First-principles data

When a (11-20)-oriented surface of CoFe₆Ge (R3m) is calculated with r²SCAN, the work function is 4.76 eV.